Simulation summary

Ti$_2$V$_5$W$_5$ (P3m1), neutral tungsten on the titanium site (W$_{Ti}$) (14-fold site), 36-atom cell, from the pure elements | rSCAN (remark: doubtful: it includes the strain energy of another functional's geometry) | defect formation energy: -0.26 eV
Ga$_6$Al$_2$As$_7$Sb (Pmm2), neutral aluminum vacancy (V$_{Al}$), 32-atom cell, from the pure elements | mBEEF (remark: doubtful: it includes the strain energy of another functional's geometry) | defect formation energy: 4.35 eV
YCuAl2 (C2/m), neutral O interstitial, 36-atom cell, from the pure elements | DFT-LDA (remark: doubtful: it includes the strain energy of another functional's geometry) | defect formation energy: -4.28 eV
YAl4Sn (F-43m), neutral Y-on-Sn antisite, 48-atom cell, from the pure elements | r2SCAN+SOC | defect formation energy: -2.61 eV
Cd$_7$ZnS$_7$Te (R3m), neutral sulfur vacancy (V$_{S}$) (site 6 of 7), 48-atom cell, from the pure elements | r2SCAN+SOC (remark: doubtful: it includes the strain energy of another functional's geometry) | defect formation energy: 3.08 eV
Y$_8$PtSe$_3$S$_4$ (R$\bar{3}$m), neutral yttrium vacancy (V$_{Y}$) (next to 3 S and 3 Se), 64-atom cell, from the pure elements | MACE-MPA-0 (machine-learned potential) | defect formation energy: 1.26 eV
PdCr$_2$Te$_4$ (I4$_1$/amd), neutral tellurium on the chromium site (Te$_{Cr}$), 28-atom cell, from the pure elements | DFT (PBEsol) | defect formation energy: 0.97 eV
Ca2NiSn2 (C2/m), neutral Ni-on-Sn antisite (9-fold site), 30-atom cell, from the pure elements | r2SCAN meta-GGA | defect formation energy: 1.94 eV